{"formula": "Rh6SiB2", "sg": "Immm", "xc": "r2SCAN", "ρλ product along the least favorable axis [×10⁻¹⁶ Ω m²]": 18.1}
{"formula": "RuCoSi", "sg": "P4/nmm", "xc": "r2SCAN", "ρλ product along the least favorable axis [×10⁻¹⁶ Ω m²]": 27.3}
{"formula": "Ga4ZnAg", "sg": "P2/c", "xc": "r2SCAN", "ρλ product along the least favorable axis [×10⁻¹⁶ Ω m²]": 13.2}
{"formula": "W3V4Nb2", "sg": "P-3m1", "xc": "r2SCAN", "ρλ product along the least favorable axis [×10⁻¹⁶ Ω m²]": 7.08}